r2SCAN meta-GGA predicts that Zn substituting for Sn in pyrite-type SnO2 (space group Pa-3) (1 in 16) has a net spin moment of the cell of 2 μB and a largest spin moment on one atom of 0.186 μB.
DFT-LDA predicts that a neutral Ge vacancy in Mn2CuGe (space group P4/mmm) (32-atom cell) (remark: doubtful) has a net spin moment of the cell of 44.91 μB.
r²SCAN+rVV10 gives Au_Mn in scandium manganese sulfide Sc2MnS4 (space group No. 12) (1 of 4 replaced) a net spin moment of the cell of 4.026 μB and a largest spin moment on one atom of 4.400 μB.
DFT (PBEsol) predicts that V_Br[0] in Cs2ZrCl4Br2 (space group No. 12) (36-atom host supercell) has a net spin moment of the cell of 1 μB and a largest spin moment on one atom of 0.219 μB.
r2SCAN meta-GGA predicts that a neutral Nb interstitial in YNbO4 (space group P2/c) (24-atom cell) has a net spin moment of the cell of 1 μB and a largest spin moment on one atom of 0.246 μB.
DFT (PBEsol) predicts that Ag_Mo in tetragonal SrMoO4 (1 of 4 replaced) has a net spin moment of the cell of 3 μB and a largest spin moment on one atom of 0.482 μB.
rVV10 predicts that As_Se (site 1 of 2) in Ga2SeS (space group No. 31) (1 of 8 replaced) (remark: doubtful) has a net spin moment of the cell of 0.212 μB and a largest spin moment on one atom of 0.033 μB.
WC predicts that Ga substituting for Ge in Na2GeS3 (space group P21/c) (12.5% Ga) has a net spin moment of the cell of 0.916 μB and a largest spin moment on one atom of 0.384 μB.
DFT (PBEsol) gives Cu_Al in B2 FeAl (1 of 16 replaced) (remark: doubtful) a net spin moment of the cell of 10.96 μB.
MS1 gives a neutral Bi vacancy in K4Ag2SbBi (space group Amm2) (32-atom cell) (remark: doubtful: the moment doesn't fit the electron count, so bands are partly filled on this k-mesh) a net spin moment of the cell of 0.750 μB and a largest spin moment on one atom of 0.019 μB.
DFT (PBEsol) gives Cl_S in Rb4SSe (space group No. 123) (x_Cl = 12.5%) (remark: doubtful: the moment doesn't fit the electron count, so bands are partly filled on this k-mesh) a net spin moment of the cell of 0.750 μB and a largest spin moment on one atom of 0.015 μB.
r²SCAN+rVV10 predicts that Se_O (next to 1 Ni and 2 W) in wolframite-type NiWO4 (1 of 16 replaced) (remark: not the ground state) has a net spin moment of the cell of 8 μB and a largest spin moment on one atom of 1.690 μB.